Simulation summary

yttrium orthotantalate (YTaO4) in Pmma, #51 by HSE (remark: doubtful: it includes the strain energy of another functional's geometry) -> configurational energy (Pmn21 ordering taken as zero) 174.7 meV per atom
Sn2SSe in Cm, #8 by PET-OMat-S (machine-learned potential) (remark: doubtful: it includes the strain energy of another functional's geometry) -> configurational energy (Pmn21 ordering taken as zero) -0.412 meV per atom
copper(I) tetrathiophosphate (Cu3PS4) in Pc, #7 by rSCAN (remark: doubtful: it includes the strain energy of another functional's geometry) -> configurational energy (Pmn21 ordering taken as zero) 148.1 meV per atom
SnGeS2 in Cc, #9 by HSE (remark: doubtful: it includes the strain energy of another functional's geometry) -> configurational energy (Pmn21 ordering taken as zero) -8.000 meV per atom
lithium gallium disulfide (LiGaS2) in P-4m2, #115 by revPBE (remark: doubtful: it includes the strain energy of another functional's geometry) -> configurational energy (Pmn21 ordering taken as zero) -68.03 meV per atom
W2Se3Te in Pmm2, #25 by optB88-vdW (remark: doubtful: it includes the strain energy of another functional's geometry) -> configurational energy (Pmn21 ordering taken as zero) -0.679 meV per atom
TiVO4 in P21/c, #14 by SevenNet-0 (machine-learned potential) -> configurational energy (Pmn21 ordering taken as zero) 1.709 meV per atom